Calculated properties

We ran LDA on triclinic PbB₂ZrSO₅ [P1] and found that its E_form is -2.4 eV atom⁻¹. We ran optB86b-vdW on rhombohedral CaSn₂N₂ (calcium tin nitride) [R3̄m] and found that its directionally averaged hole effective mass (harmonic mean) is 0.382 m_e. We ran PBEsol on monoclinic Zn₂CdMgTeSe₃ [Cm] ([010]–[001] shear strain: +2.25%) and found that its strain energy per atom is 0.862 meV atom⁻¹ and its shear stress σ_s is 0.471 GPa. When orthorhombic Sr-Ca-Au-Cu compound SrCaAuCu [Amm2] is calculated with v2-sregTM, the theoretical bandgap is 0.0 eV. We ran r2SCAN+D3(BJ)-ATM on rhombohedral CsSbCl₆ [R3̄] (+2.4% (0001) biaxial strain) and found that its theoretical direct band gap is 2.528 eV. We ran HSE06 on Ge5SSe2Te2 [Cm] and found that its theoretical direct band gap is 0.819 eV. When monoclinic CaLaAgTe₃ (calcium lanthanum silver telluride) [P2₁/m] is calculated with LDA, the E_form is -1.3 eV atom⁻¹. We ran HSE06 on NbIrNiAl [F-43m] and found that its E_form is -0.6 eV atom⁻¹.